formula; symmetry; method; total magnetic moment per atom [μ_B/atom]
FeO2; P21/c; r2SCAN+U; 0.0